PET-MAD-S 1.6 (machine-learned potential) gives BaCl2F2Sr in Imma (+1% uniaxial strain along [010]) an energy relative to the unstrained cell of 0.359 meV/atom and a uniaxial stress, positive in tension of 0.525 GPa.

DFT (PBEsol) gives a 2D sheet of SSeW (-1% biaxial strain in its plane) an energy relative to the unstrained cell of 3.344 meV/atom and a mean in-plane stress, positive in tension of -1.756 N/m.